Computed values

With B3LYP-D4/C-PCM with 12 explicit outer waters, we obtain for aqueous [Fe(C6H5N3)(OH)(H2O)4]²⁺ (octahedral, sextet, ligand bound by 1 ring N, protonated at ring N; ligand, in any protonation state: benzotriazole) (remark: a structure keeps a stray imaginary mode) a mean bond length from Fe to the ligand's ring N of 2.139 Å, a mean bond length from Fe to hydroxide of 1.867 Å, a mean bond length from Fe to water of 2.100 Å, a number of hydrogen bonds donated to the outer waters of 9 and a number of hydrogen bonds accepted from the outer waters of 2.
Calculations on [Fe(C5H5N)(H2O)5]³⁺(aq) (octahedral, sextet, ligand bound by 1 ring N; ligand, in any protonation state: pyridine) with B3LYP-D4/C-PCM with 12 explicit outer waters yield a mean bond length from Fe to the ligand's ring N of 2.135 Å, a mean bond length from Fe to water of 2.043 Å, a number of hydrogen bonds donated to the outer waters of 10 and a number of hydrogen bonds accepted from the outer waters of 1.